NiMgF4 (space group Cmmm) was studied in PBEsol (remark: doubtful), where its harmonic mean of the directional hole effective masses equals 8.001 m0.

Within WC, PbSbS2Br (space group C2/m) (+1% uniaxial strain along [100]) is found to have a harmonic mean of the directional hole effective masses of 0.852 m0, an energy relative to the unstrained structure of 0.325 meV per atom and a uniaxial stress (+ tensile, − compressive) of 0.378 GPa.

GaLiSiO4 (space group C2/m) (at 12 GPa) was studied in LDA (remark: doubtful), where its harmonic mean of the directional hole effective masses equals 1.581 m0.

ordered Ta1.5Nb0.5O5 (space group Pm) was studied in LDA (remark: doubtful), where its harmonic mean of the directional hole effective masses equals 4.950 m0.

lead titanium oxide (PbTiO3) (space group R32) was studied in PBE, where its harmonic mean of the directional hole effective masses equals 0.463 m0.

LuLi2Cl5 (space group I4/m) (-2.25% uniaxial strain along [110]) was studied in r2SCAN (remark: doubtful), where its harmonic mean of the directional hole effective masses equals 1.206 m0.

Within PBE+D4, lithium tellurite (Li2TeO3) (space group Cmm2) is found to have a harmonic mean of the directional hole effective masses of 1.263 m0.

A sheet of CdF2 (+2% biaxial strain in its plane) was studied in r2SCAN (remark: doubtful), where its harmonic mean of the directional hole effective masses equals 1.926 m0.

Sn2Ge2SeS2Te (space group Pm) was studied in LDA, where its harmonic mean of the directional hole effective masses equals 0.400 m0.

In4Se3S (space group P3m1) (+1% uniaxial strain along [1-100]) was studied in PBE+D3(BJ), where its harmonic mean of the directional hole effective masses equals 0.120 m0, its energy relative to the unstrained structure equals 0.370 meV per atom and its uniaxial stress (+ tensile, − compressive) equals 0.566 GPa.

Within PBEsol, HfZrSn2Se8 (space group C2) (remark: doubtful) is found to have a harmonic mean of the directional hole effective masses of 0.632 m0.

Hf2Mg3O7 (space group Cmc21) (+4.5% biaxial strain in the (001) plane, other dimensions held) was studied in LAK, where its harmonic mean of the directional hole effective masses equals 0.981 m0.